Calculated properties

DFT-r2SCAN run on B2 Ca1 O4 (No. 4) finished: total magnetic moment per atom = 0.0 μB per atom